Computed values

gas-phase reaction Mo((CH3)3CN)2(N(CH3)2)2 → Mo((CH3)3CN)(N(CH3)2)2 + (CH3)3CN / ωB97M(2)//PBE0-D3(BJ) (remark: not checked against measurements; a ground state's spin is unsure; a species has a lower, rearranged form) / reaction enthalpy at 298 K 484.2 kJ/mol
gas-phase dissociative electron attachment e⁻ + WCl5(OMe2) → WCl4(OMe2)⁻ + Cl / PBE0-D3(BJ)//ωB97X-D3(BJ) (remark: not checked against measurements) / thermochemical threshold energy at 0 K 0.90 eV